Formula; Space group; Theory; Result
Ca2NAt; R-3m, rhombohedral; r²SCAN; "electric field gradient V_zz at Ca 2.20 ×10²¹ V/m²; η of the EFG at Ca 0.00; magnitude of e²qQ/h at the Ca site 2.17 MHz; position of the highest-frequency peak in the calcium NQR spectrum 0.466 MHz; electric field gradient V_zz at N 0.68 ×10²¹ V/m²; η of the EFG at N 0.00"
CaCoNpO6; P-31c, trigonal; r2SCAN+U; "cobalt 3d occupation number per atom 7.1; DOS-weighted average of E − E_VBM over occupied Co 3d states -2.31 eV; neptunium 6d occupation number per atom 1.7; DOS-weighted average of E − E_VBM over occupied Np 6d states -4.14 eV; neptunium 5f occupation number per atom 3.5; DOS-weighted average of E − E_VBM over occupied Np 5f states -2.36 eV"
HgC3NH4Cl2; P-1; r2SCAN+rVV10; "B/G 2.26; P-wave velocity V_P 2.51 km/s; transverse elastic wave velocity v_t 1.32 km/s; average sound velocity 1.48 km/s; Debye temperature 185 K; amorphous limit of the lattice thermal conductivity 0.50 W/mK"
FeCoIrGa; F-43m, cubic; r²SCAN; "wavelength of the dip in R(λ) 430 nm; reflectivity at the dip 47 %"
LiRaYO3; Cmcm, orthorhombic; r2SCAN with spin–orbit coupling; "valence-band spin splitting 0.00 meV; linear-in-k valence-band spin-splitting parameter 0.00 eV Å; conduction-band spin splitting 0.00 meV; spin-splitting coefficient α_CB 0.00 eV Å"
BeMnGa4Se8; P-4; r²SCAN; E_form -0.77 eV atom⁻¹
Ca2Cu2Ga; C2/c, monoclinic; r²SCAN; density of states at the Fermi energy 0.57 per eV per atom
HfCu6Ga6; Immm; r²SCAN; "avg. Bader charge (Hf) 1.49 e; avg. Bader charge (Cu) -0.23 e; avg. Bader charge (Ga) -0.02 e"